Simulation summary

Zr2PdAl3 (R-3m), [1-100] axis strained uniaxially by +3%
functional: PET-OMat-S (machine-learned potential)
E(ε) − E(0): 8.219 meV atom⁻¹
σ (uniaxial, tension positive): 4.948 GPa

SnMn2S6 (P-3m1)
functional: r²SCAN+rVV10
magnetization M: 0.67 μB per atom

BaScLiSSe2 (Cmcm), (100) plane strained biaxially by +1%
functional: evGW0@r²SCAN
computed band-gap energy: 2.90 eV

TaGeSi (Cmmm)
functional: r2SCAN
electronic DOS in a window of about ±0.2 eV centered on the Fermi energy: 0.267 states/eV per atom
polarization-averaged intraband plasma energy: 5.746 eV
product of resistivity and electron mean free path, averaged over directions: 13.41 10⁻¹⁶ Ω m²